Calculated properties

| Formula | Symmetry | System | Method | Remark | Substitution energy [eV] |
|---|---|---|---|---|---|
| SbAsTe3 | C2/m | Pb substituting for Sb, 1 in 6 | PET-OMat-S (machine-learned potential) | doubtful: it includes the strain energy of another functional's geometry | -0.3 |
| NiCu6Zn | P4/mmm, No. 123 | Pt_Cu (site 1 of 2), 1-in-24 replacement | PBEsol | - | -0.5 |
| CsK2Sb (cesium potassium antimonide) | Fm-3m, No. 225 | Na_Cs, 1-in-8 replacement | r2SCAN | - | 0.6 |
| Na4GeO4 (sodium orthogermanate) | P-1, No. 2 | H_O (site 2 of 4), 1-in-16 replacement | PBEsol | - | 5.1 |
| ordered MoCoGe0.25Si0.75 | C2, No. 5 | Al_Si (site 1 of 2), 1-in-9 replacement | r²SCAN+SOC | doubtful: it includes the strain energy of another functional's geometry | 0.1 |
| AlB2 (aluminum diboride) | P6/mmm, No. 191 | Rh_Al, 1-in-18 replacement | r²SCAN+SOC | doubtful | 0.4 |
| TiNb2C2 | C2/c, No. 15 | Zr_Ti, 1-in-6 replacement | r2SCAN | - | 0.3 |
| Mg2TiIr5B2 | P4/mbm, No. 127 | C_B, 1-in-8 replacement | r2SCAN | doubtful | 2.3 |
| Zr2Si | I4/mcm | Sn substituting for Si, 1 in 8 | MACE-MPA-0 (machine-learned potential) | - | 1.4 |
| WC-type NbN | P-6m2 | As substituting for Nb, 1 in 18 | r2SCAN | - | 5.4 |
| ordered RbSbS0.5Se1.5 | P1, No. 1 | Cs_Rb (next to 1 S and 5 Se), 1-in-8 replacement | PET-MAD-S 1.6 (machine-learned potential) | - | 0.0 |
| Y3ScO6 | Cmc21, No. 36 | Hf_Sc, 1-in-4 replacement | MACE-MPA-0 (machine-learned potential) | - | 0.1 |
| In5N3P2 | Cm | Pb substituting for In (site 3 of 5), 1 in 15 | BEEF-vdW | - | 1.2 |
| rhombohedral barium bismuthate | - | substitutional Ir impurity at the Bi site (site 2 of 2), 1 in 8 | BEEF-vdW | doubtful: it includes the strain energy of another functional's geometry | 1.4 |
| cinnabar-type cadmium telluride | - | Bi_Cd, 1-in-12 replacement | PET-MAD-S 1.6 (machine-learned potential) | doubtful: the cell's symmetry or starting geometry may have kept it from a lower structure | 1.7 |
| Ba2PtSi | Amm2, No. 38 | Ge_Si, 1-in-8 replacement | mBEEF | doubtful: it includes the strain energy of another functional's geometry | -0.3 |
| B4 magnesium selenide | - | I_Se, 1-in-36 replacement | r²SCAN+rVV10 | doubtful: it includes the strain energy of another functional's geometry | 2.5 |
| Hf2TiMoN2 | Amm2, No. 38 | B_N (next to 4 Hf, 1 Mo and 1 Ti), 1-in-8 replacement | MS-PBEl | doubtful: it includes the strain energy of another functional's geometry | 2.2 |
| Ag2HgSiS4 | Pmn21, No. 31 | Ga_Hg, 1-in-4 replacement | PBEsol | - | -0.1 |
| zinc-blende BeSe | F-43m | Bi substituting for Se, 1 in 27 | PBEsol | doubtful | 4.1 |
| TiPt3Te8 | P-3m1, No. 164 | Rh_Pt (site 1 of 2), 1-in-12 replacement | PET-OMAD-S (machine-learned potential) | doubtful: it includes the strain energy of another functional's geometry | -0.1 |
| Ti2NbZn | P4/mmm, No. 123 | Ta_Nb, 1-in-8 replacement | rev-vdW-DF2 | doubtful: it includes the strain energy of another functional's geometry | 0.2 |
| Sc4InSe6 | P21/m, No. 11 | Pb_In, 1-in-4 replacement | PET-OMAD-S (machine-learned potential) | - | -0.1 |
| Heusler NbCo2Al | Fm-3m | Cd substituting for Nb, 1 in 8 | SevenNet-l3i5 (machine-learned potential) | - | 1.5 |